First-principles data

MS2 gives silver sulfide bromide in Fmm2, orthorhombic (remark: doubtful: it includes the strain energy of another functional's geometry) an energy of formation of -0.08 eV per atom.

GGA-PBEsol predicts that CoFe₇ in P2/m, monoclinic has an energy of formation of 0.00 eV per atom.

LDA gives SrTi2SnO6 in P4/mmm (remark: doubtful: it includes the strain energy of another functional's geometry) an energy of formation of -3.09 eV per atom.

GGA-PBEsol gives HfTi₂PbO₆ in P4/mmm, tetragonal an energy of formation of -2.47 eV per atom.

GGA-PBE predicts that Al₂ZnGeN₄ in Pm, monoclinic (remark: doubtful: it includes the strain energy of another functional's geometry) has an energy of formation of -0.70 eV per atom.

PBEsol+D3 predicts that Ga2SeS in P-6m2 (remark: doubtful: it includes the strain energy of another functional's geometry) has an energy of formation of -0.64 eV per atom.

GGA-PBEsol predicts that YAgCs₂Cl₆ in Fm3̄m, cubic has an energy of formation of -1.90 eV per atom.

PET-OMAD-S (machine-learned potential) predicts that B₄N₃P in Pmm2, orthorhombic has an energy of formation of -0.76 eV per atom.

GGA-PBE predicts that Co₄NbTi in F4̄3m, cubic has an energy of formation of -0.24 eV per atom.

PET-OMAD-S (machine-learned potential) gives TaZrC₂ in R3m, rhombohedral an energy of formation of -0.18 eV per atom.

PET-OMat-S (machine-learned potential) predicts that AlCuPt in F4̄3m, cubic has an energy of formation of -0.29 eV per atom.

GGA-PBE gives Co₈YLuC₈ in P4̄m2, tetragonal an energy of formation of 0.14 eV per atom.

PET-OMat-S (machine-learned potential) gives Mn₂CsP₂ in I4/mmm, tetragonal an energy of formation of -0.50 eV per atom.

rev-vdW-DF2 predicts that AlYBN₃ in P3m1, trigonal has an energy of formation of -0.68 eV per atom.

GGA-PBEsol gives CaBaAs in I4/mmm, tetragonal (remark: doubtful: it includes the strain energy of another functional's geometry) an energy of formation of -0.80 eV per atom.

PET-MAD-S 1.6+D3(BJ) (machine-learned potential) predicts that Ga₂InAs₃ in P3m1, trigonal has an energy of formation of -0.38 eV per atom.

GGA-PBE gives SbAlPAs in P3m1, trigonal an energy of formation of -0.13 eV per atom.

MACE-MPA-0 (machine-learned potential) gives Co₂CeGeSi in I4mm, tetragonal an energy of formation of -0.67 eV per atom.

LDA predicts that ReTaSe₄ in P2/m, monoclinic has an energy of formation of -0.43 eV per atom.

PET-OMat-S (machine-learned potential) gives ordered W₀.₇₅Mo₀.₂₅Si₂ in Immm, orthorhombic an energy of formation of -0.37 eV per atom.

WC gives BiFe₂KAs in I4mm, tetragonal an energy of formation of -0.03 eV per atom.

MACE-MPA-0 (machine-learned potential) predicts that MoWTiSi₆ in Fmm2, orthorhombic has an energy of formation of -0.46 eV per atom.

PET-MAD-S 1.6 (machine-learned potential) predicts that GaIn₂N₃ in Imm2, orthorhombic has an energy of formation of -0.27 eV per atom.

GGA-PBEsol predicts that Zr₂HfSiO₈ in Amm2, orthorhombic has an energy of formation of -3.14 eV per atom.